Simulation summary

| Crystal | Symmetry | Theory | Cell volume per atom [A^3/atom] |
|---|---|---|---|
| CrCdInF6 | #149 | PET-OMat-S (machine-learned potential) | 18.1 |
| WCo | #51 | PBEsol | 12.7 |
| TiIrAgGa | #216 | MS0 | 15.0 |
| ZrW3B4 | #25 | GAM | 10.7 |